Simulation summary

TM run on DyIBr (P21/m, monoclinic) finished: net magnetic moment = 1.42 μB/atom
OFR2 run on Rb2MoOCl5 (I4mm, tetragonal), biaxial ε∥ = +2%, (110) plane finished: net magnetic moment = 0.11 μB/atom
PBEsol run on V5Ag7 (C2/m, monoclinic), lattice parameters set to V5Pd7 values (remark: doubtful) finished: net magnetic moment = 0.10 μB/atom
r2SCAN+rVV10 run on YCr2AlO6 (R3, rhombohedral) finished: net magnetic moment = 0.60 μB/atom
r2SCAN run on body-centered cubic rhodium metal (remark: doubtful) finished: net magnetic moment = 0.76 μB/atom
PBEsol run on SrMnBi2 (I-4m2, tetragonal), pressurized to 6 GPa finished: net magnetic moment = 0.00 μB/atom
PBEsol run on Sc3Cu4 (I4/mmm, tetragonal), (001) plane strained biaxially by +1.6%, remaining dimensions unchanged finished: net magnetic moment = 0.08 μB/atom
HSE06 run on Fe3N2 (I4/mmm, tetragonal), (100)-layered antiferromagnetic order finished: net magnetic moment = 0.00 μB/atom
LAK run on Fe4CoSn2 (R-3m), at 12 GPa finished: net magnetic moment = 1.66 μB/atom
PBEsol run on Mn3FeGe2F12 (C2) finished: net magnetic moment = 1.06 μB/atom
TPSSh run on Fe2P2N3Br3 (P1) finished: net magnetic moment = 0.00 μB/atom
PBEsol run on FeCo4Ga3 (R-3m, rhombohedral), biaxial ε∥ = -3%, (0001) plane finished: net magnetic moment = 0.64 μB/atom
PBEsol+SOC run on Hf2Co3Ni4 (C2/m, monoclinic), biaxial ε∥ = -2.4%, (010) plane finished: net magnetic moment = 0.32 μB/atom
PBEsol run on MoCoPt2 (P4/mmm, tetragonal) finished: net magnetic moment = 0.32 μB/atom
LDA+U run on PbMnWO6 (P312), spins 90° spiral finished: net magnetic moment = 0.00 μB/atom
PBEsol run on Fe9Co2Ni (P4/mmm, tetragonal) finished: net magnetic moment = 2.21 μB/atom
PBEsol run on HfZr2CrN4 (C2, monoclinic) finished: net magnetic moment = 0.29 μB/atom
PBEsol+U run on Mg3Mn3Se2Te4 (P3m1, trigonal) finished: net magnetic moment = 1.25 μB/atom
PBEsol run on Mo3VS8 (P-6m2, hexagonal), (0001) plane strained biaxially by +1.5%, remaining dimensions unchanged finished: net magnetic moment = 0.06 μB/atom
mBEEF run on CrCoGe (P63/mmc, hexagonal) finished: net magnetic moment = 1.13 μB/atom
LDA run on trimanganese silicide (Mn3Si) (Fm-3m, cubic), uniaxial [111] strain of +1% finished: net magnetic moment = 0.35 μB/atom
optB86b-vdW+SOC run on CrAu3 (Pm-3m, cubic) finished: net magnetic moment = 1.11 μB/atom
vdW-DF-cx run on Na2MnSnTe4 (P-4, tetragonal) finished: net magnetic moment = 0.00 μB/atom
PBEsol run on NiRu3Co2 (Amm2, orthorhombic), biaxial ε∥ = +1.5%, (100) plane finished: net magnetic moment = 0.33 μB/atom